Simulation summary

| Crystal | Symmetry | Method | Result |
|---|---|---|---|
| SrLaPd10 | Pmmm, orthorhombic | r2SCAN | average Bader volume of Sr 17.9 Å³; average Bader volume of La 20.9 Å³; average Bader volume of Pd 18.3 Å³ |
| LiPrPtSn | F-43m, cubic | r2SCAN | average Bader volume of Li 3.8 Å³; average Bader volume of Pr 20.7 Å³; average Bader volume of Pt 28.5 Å³; average Bader volume of Sn 28.5 Å³ |
| K4Ac3NpTe8 | R-3m | r2SCAN+rVV10 | average Bader volume of K 22.8 Å³; average Bader volume of Ac 27.6 Å³; average Bader volume of Np 24.9 Å³; average Bader volume of Te 54.7 Å³ |
| Mg5In2 | Cmcm | r2SCAN | average Bader volume of Mg 11.9 Å³; average Bader volume of In 49.7 Å³ |